Calculated properties

1. a-C₉₄Si₆ (3.417 g/cm3): r2SCAN (remark: a learned potential made the glass; this method missed its lab check) zero-frequency dielectric constant 10.123
2. a-Sb₉Te₅₄Se₃₇: r2SCAN zero-frequency dielectric constant 28.227
3. amorphous Bi60Zr40 oxide: r2SCAN (remark: a learned potential made the glass) zero-frequency dielectric constant 25.610
4. a-B₅₅C₃₃N₁₂ (3.109 g/cm3): r2SCAN (remark: a learned potential made the glass) zero-frequency dielectric constant 14.926
5. amorphous Ga30As5S65: r2SCAN zero-frequency dielectric constant 8.856